Computed values

At the r²SCAN with HSE06's shift level, melt-quenched amorphous SnGeSbTe (atomic ratio Sn:Ge:Sb:Te = 13:11:25:51) (remark: a learned potential made the glass; this method failed a lab check: Tauc gap, between like materials) shows a calculated E_Tauc of 0.478 eV.